Simulation summary

Calculations on LaMgAg2In2 (P-3m1) (on the lattice of SrMgAg2In2) with r²SCAN yield a density of states within about 0.2 eV of the Fermi energy of 0.568 states/eV per atom, a direction-averaged Drude plasma frequency of 4.671 eV, an intraband plasma energy for polarisation parallel to the basal plane of 4.952 eV, a c-axis Drude plasma frequency of 4.052 eV, an orientation-averaged ρλ product of 14.48 10⁻¹⁶ Ω m² and a basal-plane ρλ of 13.22 10⁻¹⁶ Ω m².
With PBEsol, we obtain for NbS (Cm) a density of states within about 0.2 eV of the Fermi energy of 0.293 states/eV per atom and an avg. Fermi velocity v_F of 2.309 10⁵ m/s.
With r2SCAN+D3(BJ)-ATM+SOC, we obtain for PdInAgCu (P4mm) a density of states within about 0.2 eV of the Fermi energy of 0.306 states/eV per atom and an avg. Fermi velocity v_F of 9.092 10⁵ m/s.
With r²SCAN, we obtain for In4P3As (R-3m) a density of states within about 0.2 eV of the Fermi energy of 0.475 states/eV per atom, a Hill-averaged shear modulus G_H of 38.48 GPa, a polycrystalline Young's modulus (Hill) of 99.63 GPa, a C11 of 130.6 GPa, a C12 of 53.99 GPa and a C13 of 58.85 GPa.
Calculations on SnHf2Sb3 (P-4m2) ((100) biaxial strain, ε = +1.5%) with r²SCAN yield a density of states within about 0.2 eV of the Fermi energy of 0.346 states/eV per atom, a strain energy per atom of 5.632 meV/atom and a mean in-plane stress (negative in compression) of 2.450 GPa.
Calculations on ZnCaSi (Imma) (using the CaAlSi cell parameters) with HSE06 yield a density of states within about 0.2 eV of the Fermi energy of 0.299 states/eV per atom.
Calculations on BeAuAs (P6_3mc) with r²SCAN yield a density of states within about 0.2 eV of the Fermi energy of 0.076 states/eV per atom.
With LDA, we obtain for Mo2P3 (P-6m2) (+0.75% biaxial strain in the (0001) plane) a density of states within about 0.2 eV of the Fermi energy of 0.219 states/eV per atom, a strain energy per atom of 1.344 meV/atom and a mean in-plane stress (negative in compression) of 2.007 GPa.
Calculations on ZnRh4Mg2Si (P4/mmm) with r2SCAN+rVV10 yield a density of states within about 0.2 eV of the Fermi energy of 0.285 states/eV per atom.
With HSE06, we obtain for Ag3Ge (Pm-3m) a density of states within about 0.2 eV of the Fermi energy of 0.276 states/eV per atom and an avg. Fermi velocity v_F of 12.52 10⁵ m/s.
Calculations on CuRh2W (Pmmm) with AM05 yield a density of states within about 0.2 eV of the Fermi energy of 0.523 states/eV per atom and an avg. Fermi velocity v_F of 5.895 10⁵ m/s.
With HISS+SOC, we obtain for ZnIrSr2 (Amm2) a density of states within about 0.2 eV of the Fermi energy of 0.405 states/eV per atom and an avg. Fermi velocity v_F of 4.671 10⁵ m/s.